Calculated properties

Formula	Space group	Case	Method	Remark	Result
substitution step from [MoO₂(C₂O₄)(H₂O)₂] + C₂H₂O₄ to [MoO₂(C₂HO₄)₂(H₂O)] + H₂O in water	-	ligand, in any protonation state: oxalate	r2SCAN-D4/SMD//B3LYP-D4 with 12 explicit outer waters	not checked against measurements, and ωB97M-V/SMD's mean absolute error on binding constants is 2.5 log units	log K_eq at 25 °C -5.0
iridium monosilicide (IrSi)	Pnma	interstitial copper diffusion, axes b < a < c	PBEsol on r2SCAN geometries	not checked against measurements	migration barrier E_m (∥ [010]) 1.01 eV; E_m in the (100) plane 1.58 eV; activation energy for migration in three dimensions 1.58 eV; highest saddle-point energy along the Cu diffusion path relative to bulk Cu 2.60 eV
hafnium oxide (HfO₂)	Pca2₁	Ta(Hf)–La(Hf) center, in its lowest form at each charge	hybrid DFT (HSE06)	not checked against measurements	relaxation volume at charge -1, Fermi level at the top of the valence band 12.9 Å^3; relaxation volume ΔV_rel of the -1 charge state, Fermi energy at the conduction band edge 11.5 Å^3
aqueous reaction in which F⁻ breaks the Ge-Ge bond of the Ge model cluster Ge(GeH₃)(OH)₂-GeH₃	-	1 further explicit water, etchant at 1 mol/L, associative path	PBE0-D3(BJ)/SMD//B3LYP-D4	this method missed its lab check; with so few waters the barrier may be far off; ωB97M-V's barriers for Ge and SiGe are far above those from measured etch rates	Gibbs energy of activation at 25 °C taken as the largest increase from the reactants or any preceding minimum 82.5 kJ mol⁻¹; decadic logarithm of the Eyring–Polanyi rate per bond in s⁻¹ at 25 °C with etchant at 1 mol dm⁻³ -1.7
hydrogen interstitial near the heterointerface of an amorphous La₂O₃ film on amorphous SiO₂	-	4.0 Å into the amorphous La2O3 from interface 1, bonded to 1 O at charge +2, bonded to 2 La at charge -1	hybrid DFT (HSE06)	one site in one model; a metastable level; the H stays a proton, with its electrons on the stack's own atoms; a charge may be bound only by the small cell; its depth differs with its charge; this method missed its lab check	defect level (0/-1) above E_V of a-La₂O₃ 2.34 eV; trap level (0/-1) below E_C of a-La₂O₃ 2.39 eV; defect level (0/-1) above E_V of a-SiO₂ 4.46 eV; trap level (0/-1) below E_C of a-SiO₂ 3.01 eV
bare (100) surface of TiC	-	ordered monolayer of the phosphonic acid C12H27O3P (R-PO(OH)2 → RPO3H* + ½ H2, R = dodecyl)	rev-vdW-DF2	not checked against measurements; a small difference, which magnifies errors	incremental reaction energy per added molecule (3.06 → 3.57 nm⁻², negative if exothermic) -3.7 eV; incremental reaction energy per added molecule (3.57 → 4.29 nm⁻², negative if exothermic) -2.6 eV
first intermediate in the aqueous cleavage of the Si-N bond of Si(NHSiH3)F2-NHSiH3 (a cluster model of silicon nitride) by HO2⁻ (keeping its O-O bond)	-	3 further explicit waters, etchant at 1 mol/L, associative path; at this point: adduct	ωB97M-V/SMD//B3LYP-D4	-	Wiberg bond order between the central Si and the leaving N 0.75; q_IAO(central Si) 1.85 e; IAO charge on the leaving N -1.19 e; Wiberg bond index of the newly formed Si–O bond 0.60
a-InGaZnO (In:Ga:Zn = 1:4:1)	-	O atom (bonded to 1 In and 2 Ga; 2.90 Å from the defect) at an O vacancy with one H 2.5 Å away (charge +1; as H on metal; the missing O was bonded to 3 Ga; the metals nearest to the vacant site are Ga at 1.8 Å, Ga at 2.2 Å, Ga at 2.3 Å, Zn at 2.8 Å and Ga at 3.1 Å)	LAK on r2SCAN geometries	such values missed their lab check; a learned potential made the glass	¹⁷O QCC (C_Q) -4.94 MHz
gas-phase formation of Al(CH₃S)F₂ and HF from AlF₃ and CH₃SH by protonolysis	-	-	PBE0-D3(BJ)//ωB97X-D3(BJ)	-	heat of reaction ΔH at 298 K 63.5 kJ mol⁻¹
vanadium nitride (VN)	P6̄m2	interstitial fluorine diffusion, on the way F takes a site of N and pushes that atom out, at the highest saddle for diffusion in three dimensions, F next to 3 V and 2 N, host N displaced off the lattice sites	DFT (r2SCAN)	-	ħω of F (softer of two modes perpendicular to the path, fixed host) 61 meV; energy ħω of the higher of the two F modes transverse to the diffusion path (frozen lattice) 95 meV
β-Ga2O3	C2/m	Zn on Ga's site, on the Ga site with 4 O neighbours at a mean 1.84 Å, net spin 2 μB at charge +1 and 1 μB at charge 0, in a metastable form at charge 0	DFT (r2SCAN)	one charge would lose its carrier to a band; from an extrapolated curve; such values missed their lab check	Franck–Condon shift d_FC in charge state +1, from the geometry of charge state 0 0.65 eV; HR factor, q = +1, starting at the q = 0 geometry 18
Ta at the Σ7 (321)[-111] symmetric tilt grain boundary in fcc Ir	-	substituting for Ir, 3.62 solute atoms per nm²	LAK + Landauer transport	the same calculation in r2SCAN missed its lab check on pure metals' clean boundaries; may not be converged	impurity-induced excess boundary resistance (resistance × area) 0.107 fΩ m²; area-normalized resistance 0.923 fΩ m²; electron reflection coefficient R (mean) 64.6 %; specific Landauer conductance (per unit area) 0.6994 ×10¹⁵ S/m²